Computed values

crystal & symmetry & functional & result \\
\hline
cubic Ti$_{2}$CrNi & No. 225 & DFT (r2SCAN) & NN Ti–Cr separation 2.59 Å; NN Ti–Ni separation 2.59 Å \\
triclinic AuNbF$_{10}$ & No. 2 & r2SCAN+rVV10 shifted to the HSE06 gap & direct absorption onset at α = 1 μm⁻¹ 4.18 eV; theoretical absorption onset energy minus bandgap 0.24 eV; direct absorption onset at α = 10 μm⁻¹ 5.23 eV; direct-transition absorption coefficient α(589 nm) 0.00 per μm; theoretical maximum power conversion efficiency of a 0.5 μm thick solar cell from direct absorption 0.0 % \\